Computed values

[PBE0-D3(BJ)//ωB97X-D3(BJ)] the gas-phase protolysis Ta(OH)3Cl2 + H2O → Ta(OH)4Cl + HCl (remark: the same calculation in ωB97M-V missed its lab check on activation energies; the saddle lies below the separated products): H(TS) − H(separated reactants) at 298 K on the singlet (S = 0) surface = 2.3 kJ/mol